Calculated properties

| compound | symmetry | case | method | remark | calculated band-gap energy [eV] | measured |
|---|---|---|---|---|---|---|
| inverse spinel In2CdO4 | Imma, orthorhombic | - | GGA-PBEsol | doubtful: the gap is so narrow that the bands may be crossed or inverted | 0.02 | - |
| B12GeC2 | Cm | +1.2% uniaxial strain along [001] | GGA-PBEsol | - | 2.04 | - |
| Al3BAs4 | P-43m, cubic | - | GW (G0W0@PBE) | - | 1.07 | - |
| PtAs2 | Pnnm, orthorhombic | in the NiAs2 lattice | GGA-PBE | - | 0.00 | unstrained PtAs2 (Pa-3): band gap = 0.55 eV |
| WTeSe6 | R-3 | - | r²SCAN | - | 0.00 | - |
| TiSi3O8 | C222, orthorhombic | - | GGA-PBEsol | - | 3.05 | - |
| CrCa2O4 | I4/mmm, tetragonal | - | GGA-PBE | - | 0.00 | - |
| Ag3AsSe3 | R3c, rhombohedral | under biaxial strain of +2.25% in the (0001) plane, other dimensions fixed | PBE0 | - | 2.12 | - |
| D03 Fe3Ga | Fm-3m | on the lattice of Fe3Al | MS2 | - | 0.00 | - |
| Cs2LiVS4 | Fddd | - | TPSS | - | 1.79 | - |
| YSc4InN6 | P4mm | - | GGA-PBEsol | doubtful: the gap is so narrow that the bands may be crossed or inverted | 0.08 | - |
| La2Ni2I | P-6m2 | - | revPBE | - | 0.00 | - |
| cubic ZrO2 | Fm-3m, cubic | - | PBEsol0 | - | 5.71 | band gap = 5.8 eV (cubic fluorite, indirect) |
| Ga3PAs2 | I-4m2, tetragonal | - | WC | - | 0.47 | - |
| Sn6P3I2Cl | C2/m, monoclinic | under 0.5 GPa | r²SCAN | - | 0.00 | - |
| RuTiSr2O6 | I4/m, tetragonal | -1.5% [001] uniaxial strain | r²SCAN | - | 0.00 | - |
| ordered Hg0.5Zn0.5S0.5Se0.5 | P3m1, trigonal | - | HSE | - | 0.83 | - |
| α-AlNaO2 | - | - | PBE0@PBE | - | 7.17 | - |
| BiCdLi | F-43m, cubic | - | vdW-DF-cx | - | 0.00 | - |
| wurtzite Si0.5Ge0.5 | - | +1.2% [11-20] uniaxial strain | GW (G0W0@LDA) | - | 0.60 | Si0.5Ge0.5 (alloy, amorphous): optical gap = 1.43 eV (film, hydrogenated a-Si,Ge:H, about 50 at.% Ge, magnetron sputtered, Tauc plot) |
| Si2CGe | R3m, rhombohedral | -1.6% (0001) biaxial strain | GGA-PBE | - | 0.00 | - |
| ordered Hg0.25Zn0.75S | P3m1, trigonal | +1% (10-10) biaxial strain | PBE0@PBE | - | 2.56 | - |
| GaAgOS | R3m, rhombohedral | - | r²SCAN | - | 0.00 | - |
| WHfO5 | I4mm, tetragonal | - | r²SCAN | - | 1.93 | - |